First-principles data

Crystal & System & Functional & Remark & Cl–Pb nearest-neighbour bond length for charge +1 [Å] \\
\hline
galena (lead sulfide) & chlorine interstitial & r²SCAN+rVV10 & the guest may have taken a host atom's site & 3.04 \\